[LDA] antipolar orthorhombic Pbca Hf0.5Zr0.5O2 with a chromium cation fraction of 18.8% and a compensating oxygen-vacancy concentration of 4.69% of O sites, 0 GPa, Hf13Zr13Cr6O61 quasirandom supercell, single configuration (remark: not checked against measurements): relative energy with respect to the ferroelectric Pca2_1 phase = 20.2 meV per formula unit